Calculated properties

Calculations on O2 S1 W1 (P4/mmm) with PBEsol (remark: doubtful: the cell and its end members may not have kept one structure) yield an energy relative to the composition-weighted average of WO3 and WS3 in their Pm-3m forms of 14.35 meV per atom.